r2SCAN+SOC run on Cd2Sn2AsP3 in C2 (remark: The undoped crystal's own electrons and holes change the coefficient by 10 μV/K or more up to 10¹⁸ per cm³ at 900 K, and the second set's often at heavier doping and lower temperature too. Those values hang on the gap, and on giving electrons and holes the same relaxation time. r2SCAN usually makes a gap too narrow. HSE06 gives these bands a gap of 0.99 eV) finished: intrinsic conductivity normalised by the relaxation time τ at 600 K = 0.0078 ×10¹⁸ per Ω m s, intrinsic conductivity normalised by the relaxation time τ at 900 K = 0.11 ×10¹⁸ per Ω m s
r2SCAN+SOC run on carbon in R-3m (remark: The undoped crystal's own electrons and holes change the coefficient by 10 μV/K or more up to 10²⁰ per cm³ at 300 K, up to 10²⁰ at 600 K and up to 10²⁰ at 900 K, and the second set's often at heavier doping and lower temperature too. Those values, of which some even have their sign reversed, hang on the overlap, and on giving electrons and holes the same relaxation time. r2SCAN can close a real gap. HSE06 gives these bands no gap) finished: intrinsic conductivity normalised by the relaxation time τ at 300 K = 17 ×10¹⁸ per Ω m s, intrinsic conductivity normalised by the relaxation time τ at 600 K = 26 ×10¹⁸ per Ω m s, intrinsic conductivity normalised by the relaxation time τ at 900 K = 33 ×10¹⁸ per Ω m s